Computed values

Cu1 Ga1 Ir1 Ta1 [F$\bar{4}$3m, No. 216] by r2SCAN + SOC => magnitude of the valence-band spin splitting 25 meV, valence-band spin-splitting strength α$_v$ 0.22 eV Å, SOC-induced conduction-band spin splitting 0.00 meV
Rb2TiIBr5 [I4mm] by r2SCAN + SOC => magnitude of the valence-band spin splitting 0.00 meV, SOC-induced conduction-band spin splitting 0.00 meV
YAl2N3 [Cmc21] by r2SCAN + SOC => magnitude of the valence-band spin splitting 0.00 meV, SOC-induced conduction-band spin splitting 0.00 meV
C$_{17}$H$_{38}$N$_4$O$_3$ [P1, No. 1] by r2SCAN + SOC => magnitude of the valence-band spin splitting 0.00 meV, SOC-induced conduction-band spin splitting 0.00 meV
Li1 Ni1 Sc1 Si1 [F$\bar{4}$3m, No. 216] by r2SCAN + SOC => magnitude of the valence-band spin splitting 8 meV, SOC-induced conduction-band spin splitting 0.00 meV
K$_2$PO$_3$F (dipotassium monofluorophosphate) [Pnma, No. 62] by r2SCAN + SOC => magnitude of the valence-band spin splitting 0.00 meV, valence-band spin-splitting strength α$_v$ 0.00 eV Å, SOC-induced conduction-band spin splitting 0.00 meV, conduction band spin splitting parameter α$_c$ 0.00 eV Å
Cd2 O4 Pb1 [Pbam, No. 55] by r2SCAN + SOC => magnitude of the valence-band spin splitting 0.00 meV, valence-band spin-splitting strength α$_v$ 0.00 eV Å, SOC-induced conduction-band spin splitting 0.00 meV, conduction band spin splitting parameter α$_c$ 0.00 eV Å
F21 H3 Rb2 Ti4 [P$\bar{1}$, No. 2] by r2SCAN + SOC => magnitude of the valence-band spin splitting 0.00 meV, valence-band spin-splitting strength α$_v$ 0.00 eV Å, SOC-induced conduction-band spin splitting 0.00 meV, conduction band spin splitting parameter α$_c$ 0.00 eV Å
As1 I1 Sr1 Zn1 [R$\bar{3}$m, No. 166] by r2SCAN + SOC => magnitude of the valence-band spin splitting 0.00 meV, valence-band spin-splitting strength α$_v$ 0.00 eV Å, SOC-induced conduction-band spin splitting 0.00 meV, conduction band spin splitting parameter α$_c$ 0.00 eV Å
Sr2AlGeP [P21/m] by r2SCAN + SOC => magnitude of the valence-band spin splitting 0.00 meV, valence-band spin-splitting strength α$_v$ 0.00 eV Å, SOC-induced conduction-band spin splitting 0.00 meV, conduction band spin splitting parameter α$_c$ 0.00 eV Å
Ge1 K2 Mg1 Te4 [I$\bar{4}$2m, No. 121] by r2SCAN + SOC => magnitude of the valence-band spin splitting 0.00 meV, SOC-induced conduction-band spin splitting 0.00 meV, conduction band spin splitting parameter α$_c$ 0.07 eV Å
In1 Mg2 N4 Ta1 [I$\bar{4}$2m, No. 121] by r2SCAN + SOC => magnitude of the valence-band spin splitting 0.00 meV, SOC-induced conduction-band spin splitting 4 meV
CsV(PO4)2 [C2/m] by r2SCAN + SOC => magnitude of the valence-band spin splitting 0.00 meV, valence-band spin-splitting strength α$_v$ 0.00 eV Å, SOC-induced conduction-band spin splitting 0.00 meV, conduction band spin splitting parameter α$_c$ 0.00 eV Å
B2 Ba1 O13 S3 [Pnma, No. 62] by r2SCAN + SOC => magnitude of the valence-band spin splitting 0.00 meV, valence-band spin-splitting strength α$_v$ 0.00 eV Å, SOC-induced conduction-band spin splitting 0.00 meV, conduction band spin splitting parameter α$_c$ 0.00 eV Å
Ba1 H3 K1 Pd1 [P6$_3$/mmc, No. 194] by r2SCAN + SOC => magnitude of the valence-band spin splitting 0.00 meV, valence-band spin-splitting strength α$_v$ 0.00 eV Å, SOC-induced conduction-band spin splitting 0.00 meV, conduction band spin splitting parameter α$_c$ 0.00 eV Å
Cs4Rb3NaH8 [R-3m] by r2SCAN + SOC => magnitude of the valence-band spin splitting 0.00 meV, valence-band spin-splitting strength α$_v$ 0.00 eV Å, SOC-induced conduction-band spin splitting 0.00 meV, conduction band spin splitting parameter α$_c$ 0.00 eV Å